## Sr2Au10AlGa in P-4m2, tetragonal
PET-OMat-S (machine-learned potential) results
volume: 20.3 Å³ per atom

## ilmenite-type zinc metastannate in R-3, rhombohedral, -3% strain applied along the [0001] axis
CHGNet 0.3.0 (machine-learned potential) results
volume: 11.7 Å³ per atom

## Zr4Ni4Si3Ge in Pm, monoclinic
DFT (r2SCAN) results
mean distance from the Ni site to its 4 nearest neighbours: 2.413 Å

## Mg2Cd2S3Se in C2, monoclinic
SCAN+rVV10 results
remark: doubtful: it includes the strain energy of another functional's geometry
energy of formation: -1.18 eV per atom

## Fe4Co3NiB4 in Amm2
DFT (PBEsol) results
density of states within about 0.4 eV of the Fermi level: 0.943 states/eV per atom
spin polarisation near the Fermi level: -26.25 %
largest spin moment on one atom: 1.681 μB

## InGa6Sb4As3 in R3m, rhombohedral
hybrid DFT (HSE06) results
remark: doubtful: it includes the strain energy of another functional's geometry
energy of formation: -0.27 eV per atom

## LiLa2O3H in Immm, orthorhombic
WC results
energy of formation: -2.73 eV per atom

## Mg3Hg4Se7 in R3m, rhombohedral
DFT (PBEsol) results
bulk modulus: 49 GPa

## vanadium ditelluride (VTe2) in P6_3mc, hexagonal, +1.5% equibiaxial strain in (0001)
hybrid DFT (HSE06) results
remark: doubtful
net moment: 0.47 μB per atom

## CaMg2Hf9N3 in P-3m1, trigonal
v2-sregTM results
calculated band gap: 0.00 eV

## FePt3Ni2 in Cmmm, orthorhombic
AM05 results
net moment: 0.94 μB per atom

## Ti5Co4Pt in P4/mmm, tetragonal
SevenNet-0 (machine-learned potential) results
remark: without LO-TO splitting
top optical phonon: 218 cm⁻¹

## VFe2Al in P4/mmm, tetragonal
MGGAC results
density of states within about 0.2 eV of the Fermi level: 0.249 states/eV per atom
mean Fermi velocity: 2.545 10⁵ m/s

## Cd8S5SeTe2 in P2/m
DFT (PBEsol) results
density of states within about 0.4 eV of the Fermi level: 0.206 states/eV per atom

## Fe3Pd4 in C2/m
DFT (r2SCAN) results
energy of formation: -0.11 eV per atom

## Cs5CoSO2 in P4/mmm, tetragonal
DFT (PBEsol) results
remark: doubtful
mean electron mass: 0.62 electron masses